Computed values

- CaBe(CO<sub>3</sub>)F<sub>2</sub> (Pma2): r2SCAN E<sub>form</sub> -2.85 eV atom⁻¹